compound, symmetry, system, functional, ΔE_rxn for hydrolytic decomposition yielding H2Te [eV per H₂O]
barium tritelluride, P-42_1m, anion: Te, r2SCAN+rVV10, 0.45